DFT results

## B at the Σ11 (113)[1-10] symmetric tilt grain boundary in bcc Mo, substituting on the most compressed Mo site, one solute atom per 0.99 nm²
r2SCAN meta-GGA results
remark: this method missed its lab check
segregation energy from an interstitial site in bulk Mo (negative if bound): -2.40 eV